## Al2Pd3 (space group I4/mmm)
r2SCAN meta-GGA results
unit-cell edge length a: 3.048 Å
c-axis length: 15.38 Å
theoretical density: 8.670 g cm⁻³
nearest-neighbor distance averaged over all atoms: 2.560 Å

## Ir2SnPb3 (space group Pn-3m)
r2SCAN meta-GGA results
unit-cell edge length a: 6.580 Å
theoretical density: 13.11 g cm⁻³
nearest-neighbor distance averaged over all atoms: 2.849 Å
minimum first-shell distance around Ir: 2.849 Å
maximum first-shell bond length around iridium: 2.849 Å